Simulation summary

4H-SiC (P63mc), interstitial N next to interstitial N, 4H polytype, charge +1, spin 1/2, about C1 symmetry, nucleus: C with 2 N at 1.39 to 1.43 Å and 3 Si at 1.90 to 2.24 Å, 1.43 Å from the atom with the most spin by HSE06 (remark: this charge is never the stable one) -> principal ¹³C hyperfine value (smallest in size) 30.8 MHz, principal ¹³C hyperfine value (middle in size) -31.0 MHz, principal ¹³C hyperfine value (largest in size) -32.6 MHz, core-polarization part of the isotropic ¹³C hyperfine coupling -21.3 MHz
C (Fd-3m), vacancy of C next to interstitial H, charge 0, spin 3/2, about C3v symmetry, nucleus: C with 4 C at 1.49 to 1.55 Å, 1.49 Å from the atom with the most spin, mean of 3 alike by HSE06 (remark: a state with opposed spins is lower; not HSE06's ground state) -> principal ¹³C hyperfine value (smallest in size) -5.40 MHz, principal ¹³C hyperfine value (middle in size) -8.12 MHz, principal ¹³C hyperfine value (largest in size) -8.67 MHz, core-polarization part of the isotropic ¹³C hyperfine coupling 0.40 MHz